First-principles data

Tl2Pb7S10 (P-3m1) by r2SCAN meta-GGA => calculated VBM–CBM gap 0.0 eV
orthorhombic LaBO3 by DFT (PBE) => calculated VBM–CBM gap 4.2 eV
NaLa2CoO6 (P21/c) by DFT (PBE) => calculated VBM–CBM gap 0.0 eV
Rb3HgF5 (P4/mmm) by HSE06 hybrid DFT => calculated VBM–CBM gap 3.3 eV
Sr3VHO4 (Pmmm) by r2SCANh => calculated VBM–CBM gap 2.3 eV
SrRh2Ge (R-3m) by r2SCAN meta-GGA => calculated VBM–CBM gap 0.0 eV
antimonselite (Sb2Se3) by HSE06 hybrid DFT => calculated VBM–CBM gap 1.4 eV; vs experiment: band gap = 1.2 eV (orthorhombic, 0 K, approximate)
Pb2(C2O4)Cl2 (C2/m) by HSE06 hybrid DFT => calculated VBM–CBM gap 4.5 eV
CsLuZnTe3 (Cmcm) by HSE06 hybrid DFT => calculated VBM–CBM gap 2.1 eV
low-cristobalite AlPO4 (C2221) by DD-r2SCANH => calculated VBM–CBM gap 10.7 eV; vs experiment: AlPO4 (phase not stated): optical gap = 8.1 eV
CsHgSF (P-1) by HSE06 hybrid DFT => calculated VBM–CBM gap 3.7 eV
TlCu2TaS4 (Ama2) by HSE06 hybrid DFT => calculated VBM–CBM gap 2.8 eV